Simulation summary

[DFT-r2SCAN] NaCuMnS2 in P21/m: D_calc = 3.76 g/cm^3, formation energy with respect to competing phases = 18 meV per atom, energy of cohesion = 3.77 eV per atom